K2UO4 (space group I4/mmm), (001) surface, 19.8 Å film; PBEsol+SOC; calculated E_gap 1.4 eV
Ag4Sn (space group I4/m); r²SCAN; mean atomic volume 19 A^3/atom
ordered In0.625Al0.375As (space group Cm), substitutional Ge on the Al site (site 2 of 3), 1 in 6; r²SCAN; substitution energy E_sub 1.9 eV
AlGa2Zr6, thin (10-10)-oriented layer, about 13 Å thick (on the ordered crystal's own axes), with Si for the outermost Ga; LDA; average DOS within approximately ±0.2 eV of the Fermi level 1.251 states/eV per atom